Within RPBE//rev-vdW-DF2, SiH3OCH(CH3)2 on Si/Ti-terminated Ti5Si3(0001) (remark: the same calculation in rev-vdW-DF2 missed its lab check on binding energies; the program warned about an electronic state) is found to have a harmonic free energy of adsorption at 10 Pa (200 °C) of -0.29 eV, a harmonic free energy of adsorption at 10 Pa (300 °C) of 0.01 eV and a harmonic free energy of adsorption at 10 Pa (400 °C) of 0.31 eV.
Within PBEsol, Pd at the Σ13 (431)[-111] symmetric tilt grain boundary in bcc Mo (one solute atom per 1.01 nm²) (remark: only its sign in r2SCAN was checked against measurements) is found to have a Rice-Wang change in the work of separation per solute atom (negative if embrittling) (solute left where the cleavage finds it) of -0.78 eV.
SiH2Cl2 on the Ni/Si-terminated (111) surface of NiSi at an initial Cl coverage of 6.9 atoms nm⁻² (1.16 nm² cell) was studied in rev-vdW-DF2, where its Cl-Si bond length within the adsorbate equals 2.06 Å and its longest Si-H bond length within the adsorbate equals 1.49 Å.
A struck O lattice atom in IGZO (layered, Ga/Zn-ordered structure, axes b < a < c, bonded to 1 Ga and 3 In, 182-atom cell at 0 K, kicked along [-1 0.49 -0.37], 60° from pointing at a bonded neighbour, on a line that passes 0.8 Å from the Zn atom 3.7 Å ahead, one trajectory after a recoil of 20.6 eV) was studied in r2SCAN molecular dynamics, where its number of vacant Ga sites left equals 0.00, its number of vacant In sites left equals 0.00, its number of vacant O sites left equals 1, its number of vacant Zn sites left equals 0.00, its number of atoms left out of place (interstitial, shifted or on another element's site) equals 2 and its number of atoms that took a like atom's site equals 0.00.
Al on Y's site next to N on O's site in cubic Y2O3 (space group Ia-3) (charge +2, C1 symmetry, local vibrational mode: the 4th highest of 5) was studied in r2SCAN (remark: its lab check passed, but had no case like this), where its harmonic wavenumber equals 657 cm-1, its harmonic wavenumber (¹⁵N in place of ¹⁴N at the defect's N) equals 655 cm-1 and its harmonic wavenumber (¹⁸O in place of ¹⁶O at an O 1.81 Å from the defect's Al) equals 635 cm-1.
Ge_Al in cubic Al8SbAs7 (space group F-43m) (an ordered alloy, on the 16e site with 3 As + 1 Sb neighbours at a mean 2.49 Å) was studied in HSE06 (remark: a further charge may be stable; this method missed its lab check), where its highest stable charge equals 1 e and its lowest stable charge equals 0.00 e.
Within rev-vdW-DF2, the band of the Hf-O stretch of O bonded to Hf and In (mixed with the motion of the slab's own bonds; one mode per cell) at the reacting site after the step Hf-O-H* + InMe3 → Hf-O-InMe2* + CH4 (earlier: HfCl4 binds at O-H and loses Cl as HCl, then H2O replaces the grafted group's Cl with OH, releasing HCl (three times)) on OH-terminated α-cristobalite SiO2(101) with 4.9 single Si-OH groups per nm² (1.6 nm² cell) (remark: not checked against measurements; the product may have lower forms; less sure, as it couples to atoms that were held) is found to have an infrared intensity (per cell, field normal to the surface) of 41 km/mol.
Within DD-PBE0 on HSE06 geometries, a nearest-neighbor F_O–Ge_Al pair in α-alumina (charge +1, spin 1/2, about C1 symmetry, nucleus: O with 1 Ge at 1.88 Å and 3 Al at 1.89 to 2.05 Å, 1.88 Å from the atom with the most spin) (remark: this charge is never the stable one; the sign means little, as η is near 1) is found to have a quadrupole coupling eQVzz/h of ¹⁷O of 3.05 MHz.
Within HSE06, Pd_i in α-calcium fluoride (with the pure elements as reservoirs) (remark: a lower state may be missing; a hybrid suits this metal reservoir poorly; not checked against measurements) is found to have a formation energy with Fermi level in mid gap of 4.10 eV, a most stable charge with Fermi level in mid gap of 1 e, a formation energy with Fermi level at valence band top (charge +3) of -4.54 eV, a formation energy with Fermi level at valence band top (charge +2) of -3.75 eV, a formation energy with Fermi level at valence band top (charge +1) of -0.62 eV and a formation energy with Fermi level at valence band top (charge 0) of 4.62 eV.
Within r2SCAN, Zn at the Mo(110)/TiN(111) coincidence interface with Ti-terminated TiN (one solute atom per 0.98 nm², matched at 14:13 surface cells, rotated by 0.8°, TiN strained by 0.2% and -2.7%) (remark: this method missed its lab check; an idealized interface, with no sites tried inside the TiN) is found to have a Rice-Wang change in the work of separation per solute atom (negative if embrittling) (solute on the TiN fracture surface) of -0.35 eV and a change in the work of separation per area (solute on the TiN fracture surface) of -0.06 J/m².
Zr diffusion via vacancies in hexagonal niobium disilicide (space group P6222) (on Nb's site, paired with a vacancy of Nb, rich limits set by the pure elements or spontaneous vacancies, ignoring other compounds) was studied in optB86b-vdW on r2SCAN geometries (remark: the same calculation in r2SCAN missed its lab check; an upper bound; diffusion in real samples may be far faster), where its activation energy of diffusion with equilibrium vacancies (Nb-rich) equals 8.24 eV and its activation energy of diffusion with equilibrium vacancies (Si-rich) equals 6.65 eV.
An O atom (bonded to 3 Ga and 1 Zn; 3.56 Å from the defect) at an O vacancy holding two H (charge +2; as one H on metal and a hydroxyl; the missing O was bonded to 3 Ga and 1 Zn; nearest metals Ga at 1.8 Å, Ga at 2.0 Å, Ga at 2.4 Å, Zn at 2.7 Å and Ga at 3.5 Å) in amorphous In-Ga-Zn oxide (In:Ga:Zn = 1:4:1) was studied in r2SCAN (remark: such values missed their lab check; a learned potential made the glass), where its quadrupole coupling C_Q of ¹⁷O equals -2.57 MHz and its field-gradient asymmetry η equals 0.83.
CF2C(O)CC(CF3)O(ads) → CF3C(O)CC(CF)O(ads) + F(ads) on the Rh(100) surface was studied in harmonic transition-state theory on r2SCAN+rVV10//rev-vdW-DF2 (remark: the same calculation in rev-vdW-DF2 missed its lab check on barriers), where its log10 of the forward rate constant in s⁻¹ (200 °C) equals 7.2, its log10 of the forward rate constant in s⁻¹ (300 °C) equals 8.3, its log10 of the forward rate constant in s⁻¹ (400 °C) equals 9.0 and its log10 of the backward rate constant in s⁻¹ (300 °C, per site at unit coverages) equals 0.6.
An O atom (neighbours Ga at 1.81 Å (which has 4 O), Ga at 1.89 Å (5 O), Ga at 1.94 Å (5 O)) in amorphous Ga2O3 (defect-free, quenched sample 5, 1 eV broadening, energy scale calibrated to ZnO's measured peak) was studied in r2SCAN with half a core hole (remark: such values missed their lab check; a learned potential made the glass), where its onset of the O K-edge absorption (where the cross-section reaches 0.25 Mb) equals 532.47 eV, its centroid of the O K-edge absorption (over 528 to 548 eV) equals 539.66 eV, its peak energy of the O K-edge absorption (1st of 4 peaks) equals 535.0 eV, its peak energy of the O K-edge absorption (2nd of 4 peaks) equals 537.3 eV, its peak energy of the O K-edge absorption (3rd of 4 peaks) equals 542.1 eV and its peak energy of the O K-edge absorption (4th of 4 peaks) equals 546.8 eV.
A nearest-neighbor B_C–Cl_C pair in 4H-silicon carbide (4H polytype, charge -2, on the C site with 4 Si at 1.88 to 1.90 Å and the C site with 4 Si at 1.89 Å) was studied in r2SCAN, where its Bader charge of C (one atom 5.6 Å from the defect's centre) equals -2.74 e.
A Si atom (bonded to N and 3 C; Si-N 1.75 Å, Si-C 1.86 to 1.88 Å) of intact adsorbed SiMe3(NHSiMe3) on bare monoclinic HfO2(001) (coverage 0.95 per nm²) was studied in PBEsol ΔSCF on r2SCAN+rVV10 geometries (remark: not checked against measurements; the surface is metastable, as it has a lower form; at best metastable, as a reacted form is lower; a bond of the surface opens), where its core-level Si 2p3/2 binding-energy shift (relative to Si bonded to N and 3 C in gaseous SiMe3(NHSiMe3)) equals -0.10 eV.
Within LAK on r2SCAN geometries, an O atom (bonded to 2 In and 1 Zn; 3.40 Å from the defect) at interstitial H (charge -1; as H on metal; nearest metals Zn at 1.6 Å, In at 2.4 Å, Ga at 2.9 Å, In at 3.0 Å and In at 3.0 Å) in amorphous mixed oxide of indium, gallium and zinc in the atomic proportions 4:1:1 (remark: such values missed their lab check; a learned potential made the glass; usually not the lowest form at this charge) is found to have a quadrupole coupling C_Q of ¹⁷O of 4.87 MHz.
Within PBEsol on HSE06 geometries, Co_Hf in zircon-type hafnium silicate (charge -2, spin 3/2, about Cs symmetry, nucleus: O with 1 Si at 1.60 Å and 1 Hf at 2.04 Å, 2.39 Å from the atom with the most spin) is found to have an isotropic ¹⁷O hyperfine coupling a of -7.97 MHz, an axial ¹⁷O hyperfine coupling b (A∥ = a + 2b) of -2.62 MHz, a quadrupole coupling eQVzz/h of ¹⁷O of -2.89 MHz and a net spin on the atom (in its Voronoi cell) of 0.040 electrons.
Within HSE06-D3(BJ)//r2SCAN+rVV10, the reaction AsH2C(CH3)3(g) → AsHC(CH3)3* + H* (dissociative adsorption) at two top atoms that face each other across a trough (bare Si and bare Si) on otherwise hydrogen-covered silicon (110) surface (1.25 nm² cell) (remark: not checked against measurements) is found to have a reaction energy (from the separated reactants to the product) of -2.85 eV.
Zn_Al in wurtzite aluminum nitride (space group P63mc) (charge +1, spin 1, about Cs symmetry, nucleus: Al with 4 N at 1.88 to 1.89 Å, 3.74 Å from the atom with the most spin, mean of 2 alike) was studied in HSE06, where its quadrupole coupling eQVzz/h of ²⁷Al equals -2.00 MHz, its field-gradient asymmetry η equals 0.58, its net spin on the atom (in its Voronoi cell) equals 0.003 electrons, its net p spin on the atom (in its PAW sphere) equals 0.002 electrons and its net d spin on the atom (in its PAW sphere) equals 0.003 electrons.
An O atom (in C2H5OZn; bonded to C and Zn) of the adsorbed product of the step O-ZnEt* + N2O → O-Zn(OEt)* + N2 (earlier: ZnEt2 binds at O-H and loses Et as C2H6) on hydroxylated wurtzite ZnO(0001), with 5.6 bridging OH per nm² (coverage 0.92 per nm²) was studied in r2SCAN ΔSCF on r2SCAN+rVV10 geometries (remark: not checked against measurements; the slab has an unscreened polarization field; the product may have lower forms), where its core-level O 1s binding-energy shift (relative to O bonded to N in gaseous N2O) equals -8.10 eV, its initial-state part of the O 1s shift (relative to O bonded to N in gaseous N2O) equals -5.50 eV and its final-state (screening) part of the O 1s shift (relative to O bonded to N in gaseous N2O) equals -2.60 eV.
Within HSE06//r2SCAN+rVV10, initially unpassivated GaN(10-10) with hydrogen adsorbed to an areal density of 12.2 atoms/nm² (0.99 nm² cell) is found to have a highest occupied level of the slab's upper half (relative to vacuum) of -6.67 eV and a lowest unoccupied level of the slab's upper half (relative to vacuum) of -1.92 eV.
Within r2SCAN+rVV10, the etch step *Ru + *I → RuI(g) (the Ru is an adatom, and takes I from the terrace) on Ru(0001) with 1.0 I/nm² on the terrace (1.01 nm² cell) (remark: not checked against measurements) is found to have a reaction energy (to the adsorbed products, before desorption) of 0.44 eV.
silver interstitial in amorphous Al3O3N (mean over cells' lowest sites) was studied in DD-PBE0 on r2SCAN geometries (remark: not checked against measurements; a learned potential made the glass; charge or spin leaves the guest in some cells), where its transition level above valence band (+2/+1) equals 1.60 eV.
gaseous WBr3I2 was studied in ωB97M-V//ωB97X-D3(BJ), where its ground-state spin multiplicity equals 2.
the reaction AlH3I* + ZrI3* → ZrHI3* + AlH2I* on Al-terminated D023-ZrAl3(110) was studied in harmonic transition-state theory on optB88-vdW//rev-vdW-DF2 (remark: the same calculation in rev-vdW-DF2 missed its lab check on barriers), where its log10 of the forward rate constant in s⁻¹ (200 °C, per site at unit coverages) equals 11.0, its log10 of the forward rate constant in s⁻¹ (300 °C, per site at unit coverages) equals 11.4, its log10 of the forward rate constant in s⁻¹ (400 °C, per site at unit coverages) equals 11.6 and its log10 of the backward rate constant in s⁻¹ (300 °C, per site at unit coverages) equals 6.1.
Mn substituting for Cu at the coincidence interface of Al-terminated θ-CuAl2(001) with TiN(001) (one solute atom per 0.72 nm², matched at 1:4 surface cells, rotated by 0°, TiN strained by 0.3% and 0.3%) was studied in PBEsol (remark: the same calculation in r2SCAN missed its lab check; an idealized interface, with no sites tried inside the TiN), where its Rice-Wang change in the work of separation per solute atom (negative if embrittling) (solute on the TiN fracture surface) equals 4.13 eV.
An isolated 0.59 nm thick (001) slab of tetragonal tantalum arsenide (space group I41md) (4 atomic layers, unlike faces with the top one Ta-terminated, with 8.4 N atoms/nm² adsorbed in an ordered layer on the top face) was studied in PBEsol on rescaled r2SCAN geometries (remark: not checked against measurements), where its adsorption energy per N atom (against ½ N2, negative if bound, without zero-point energy) equals -1.54 eV.
Within HSE06, O-vacancy defect in an a-In-Ta-O film composition of In:Ta = 5:1 (atomic) (mean over 3 sites with 3 In around the O site) (remark: a learned potential made the glass; probably too shallow; leaves out levels buried in the valence band; some of its traps are shallow in r2SCAN, and may ionise in a larger cell) is found to have a filled Kohn-Sham defect level relative to the conduction band minimum (charge 0) of -1.43 eV.
Si on N's site next to interstitial H in beta-Si3N4 (space group P63/m) (on the N site with 3 Si neighbours at a mean 1.74 Å, net spin 1 μB at charge -1 and 0 μB at charge -2, in a metastable form at charge -1) was studied in HISS + one-dimensional multiphonon theory with HSE06 coupling (remark: one charge is never the lowest (negative U); the pair isn't bound at some charges; depends on where the coupling is taken; such values missed their lab check badly, and real capture can be far faster), where its direct multiphonon capture cross-section at 300 K (electron capture at charge -1) equals 1.6e-19 cm².
Within r2SCAN, substitutional N on the O site in amorphous In-Zn-O (In:Zn = 5:1) (at an O site originally bonded to In at 2.05 Å, In at 2.09 Å, In at 2.09 Å) (remark: a learned potential made the glass; not checked against measurements, and a related check on crystals missed; a single hole may be bound too weakly; one site in one model; may include the glass's own relaxation; includes a lasting rearrangement of the glass) is found to have a transition level below conduction band (0/-1) of 0.50 eV and a transition level above valence band (0/-1) of 0.24 eV.
an intermediate complex in the ligand exchange WOF4 + Ga(CH3)3 → WO(CH3)F3 + Ga(CH3)2F in the gas phase (singlet, with both the old and the new bonds, off the path) was studied in ωB97X-D3(BJ), where its W-F distance (bond that the reaction breaks) equals 1.93 Å, its W-F Mayer bond order (bond that the reaction breaks) equals 0.73, its Ga-C distance (bond that the reaction breaks) equals 2.06 Å, its Ga-C Mayer bond order (bond that the reaction breaks) equals 0.73, its W-C distance (bond that the reaction forms) equals 2.61 Å and its W-C Mayer bond order (bond that the reaction forms) equals 0.33.